Compound	Space group	Case	Theory	Remark	γ_surf [J m⁻²]
CuGaGeTe4	I-4	(101) surface	DFT-r2SCAN	-	0.39
Pd3AgBi	P21/m	(001) surface	r2SCAN+rVV10	-	1.33
TbPt2Cu3	P6/mmm	(20-21) surface	DFT-r2SCAN	-	1.64
CaGa2Te4(011)	#66	-	r2SCAN+rVV10	-	0.30
Zn3Te2Se	Cc	(13-3) surface	r2SCAN+rVV10	-	0.46
Sr3N2(110)	#206	-	r2SCAN+rVV10	may be polar	0.82
double perovskite Ba2NiWO6(100)	-	-	r2SCAN+U	-	1.25
VIrBe4(100)	#216	-	DFT-PBEsol	-	3.09
TaMn2Pd9(112)	#123	-	DFT-r2SCAN	-	1.80
MnFe4Si3(001)	#38	-	DFT-r2SCAN	-	2.03
MoF6(001)	#62	-	r2SCAN+rVV10	-	0.14
KOsF6(14-50)	#148	-	DFT-r2SCAN	-	0.15
Y3Pt4Ge6	P21/m	(100) surface	DFT-r2SCAN	-	1.22
Sr6Nb2O11(012)	#1	-	DFT-r2SCAN	-	1.02
rhombohedral double perovskite La2NiMnO6(10-11)	-	-	DFT-r2SCAN	-	1.58
B2 RhZn(100)	-	-	DFT-r2SCAN	-	2.15